Computed values

Compound & Space group & Case & Functional & Remark & Result \\
\hline
Ca$_{2}$Pd$_{3}$Si & R$\bar{3}$m & $\mathrm{As_{Si}}$, site fraction 1/4 & HSE06 & - & substitution energy E$_{sub}$ -0.14 eV \\
Y$_{4}$ScSe$_{4}$(110) surface & I4/m & 6.2 Å thick film & r2SCAN & - & electron work function 3.15 eV \\
Y$_{2}$H$_{2}$ClI$_{3}$ & P3m1 & $\mathrm{Se_{Cl}}$, site fraction 1/4 & rVV10 & doubtful: the moment doesn't fit the electron count, so bands are partly filled on this k-mesh & net spin magnetic moment per cell 0.771 μ_B; largest on-site spin moment 0.283 μ_B \\
ScZrNi$_{2}$ & Fm$\bar{3}$m & - & SevenNet-l3i5 (machine-learned potential) & - & longitudinal wave speed c$_{L}$ in a polycrystal 4.991 km/s; v$_{t}$ (polycrystal) 2.153 km/s; Debye temperature (elastic) 285.0 K \\